DFT results

When the (111) face of cubic In3Sn in Pm-3m (8.1 Å thin film) is calculated with HISS (remark: doubtful), the vacuum work function is 4.04 eV.
When the (110) face of CsCl-type RuV (6.3 Å thin film) is calculated with HSE06 (remark: doubtful), the vacuum work function is 4.77 eV.
We ran N12 on the (11-20) face of hexagonal AlC2SiTi4 in P-6m2 (4.5 Å thin film) and found that its vacuum work function is 3.26 eV.
We ran HSE06 on the (110) face of cubic Al2CoRh in Fm-3m (4.1 Å thin film) and found that its vacuum work function is 4.65 eV.
We ran r2SCAN on the (10-10) face of trigonal Au2BaMgZn2 in P-3m1 (7.8 Å thin film) and found that its vacuum work function is 2.80 eV.
We ran HSE06 on the (10-10) face of hexagonal In6LaY2 in P6/mmm (14.7 Å thin film) and found that its vacuum work function is 4.08 eV.
When the (10-10) face of trigonal BaCoO2 in P3121 (6.6 Å thin film) is calculated with PBEsol, the vacuum work function is 3.04 eV.
When the (10-10) face of rhombohedral Pt2RhSc4Zn in R-3m (5.3 Å thin film) is calculated with HSE06, the vacuum work function is 3.37 eV.
We ran PBEsol on the (010) surface of Ta4W3 in Cm (6.4 Å film) and found that its vacuum work function is 4.21 eV.
When the (100) face of monoclinic Ag7Cu2 in C2/m (13.0 Å thin film) is calculated with PBEsol, the vacuum work function is 4.26 eV.
We ran PBEsol on the (010) face of monoclinic Ca6FO5 in C2/m (15.2 Å thin film) and found that its vacuum work function is 2.91 eV.
We ran HSE06 on the (110) face of tetragonal Rh4TiZr3 in P4/mmm (11.0 Å thin film) and found that its vacuum work function is 4.05 eV.
We ran r2SCAN on the (010) surface of In3BiTe in P21/m (4.7 Å film) and found that its vacuum work function is 4.16 eV.
We ran BLYP on Sb_{Si} in a sheet of SiTe2 (1/8 substitution) (remark: doubtful) and found that its vacuum work function is 4.55 eV.
When the (001) face of orthorhombic GaTeY2 in Cmcm (10.3 Å thin film) is calculated with PBEsol, the vacuum work function is 3.13 eV.
We ran PBEsol on the (100) face of tetragonal CoSb2Sm in P4/nmm (8.6 Å thin film) and found that its vacuum work function is 3.72 eV.